rev-vdW-DF2 predicts that HCOOH* dissociation into HCO* and OH* on Ru(10-15) with 8.9 preadsorbed CO per nm² (1.35 nm² cell) (remark: the barrier may be too high, as the path starts above the reactants' lowest state; the layer rearranges into a higher form than its reference, and a lower one may exist; the search may have missed a lower arrangement of the layer) has a stretched C-O bond length in the TS geometry (bond breaking) of 1.63 angstrom, a transition-state imaginary-mode wavenumber with immobile slab atoms, sign dropped of 112 cm⁻¹, a net adsorbate charge at the transition state from Bader analysis of -0.59 e and a zero-point energy contribution to the forward activation barrier of -0.08 eV.
rev-vdW-DF2 gives the elementary step HCO* → CH* + O* on the Si-terminated (210) surface of HfSi (cell with b < c < a) a stretched C-O bond length in the TS geometry (bond breaking) of 1.83 angstrom, a transition-state imaginary-mode wavenumber with immobile slab atoms, sign dropped of 577 cm⁻¹, a net adsorbate charge at the transition state from Bader analysis of -2.07 e and a zero-point energy contribution to the forward activation barrier of -0.04 eV.
rev-vdW-DF2 gives the surface reaction CH3OH_ads → CH3_ads + OH_ads over Rh(100) a stretched C-O bond length in the TS geometry (bond breaking) of 1.87 angstrom, a transition-state imaginary-mode wavenumber with immobile slab atoms, sign dropped of 590 cm⁻¹, a net adsorbate charge at the transition state from Bader analysis of -0.12 e and a zero-point energy contribution to the forward activation barrier of -0.13 eV.
rev-vdW-DF2 predicts that CC(O)CC(CF3)O* → CCCC(CF3)O* + O* on Al/Cu-terminated θ-CuAl2(101) (remark: the surface itself rearranges) has a stretched C-O bond length in the TS geometry (bond breaking) of 1.87 angstrom, a transition-state imaginary-mode wavenumber with immobile slab atoms, sign dropped of 410 cm⁻¹, a net adsorbate charge at the transition state from Bader analysis of -3.79 e and a zero-point energy contribution to the forward activation barrier of -0.06 eV.